[GGA-PBEsol] β-Ga2O3, H_O center, threefold (two tetrahedral Ga neighbors) O site, charge +1: H–Ga distance to the 2 nearest Ga neighbors = 1.74 angstrom, H–Ga bond-stretching force constant (2 nearest Ga neighbours) = 2.6 eV/Å², 3rd shortest H–Ga interatomic distance = 2.45 angstrom, H–Ga stretching force constant for the 3rd nearest Ga atom = -0.7 eV/Å²